{"compound": "TiPtSTe3", "space_group": "P3m1, No. 156", "system": "neutral V(Te) defect (site 2 of 3), 24-atom cell", "method": "PBEsol+DMFT", "largest long-lived d-shell local moment in the paramagnetic state [Bohr magnetons]": 0.313, "largest instantaneous d-shell moment m_inst [Bohr magnetons]": 1.502}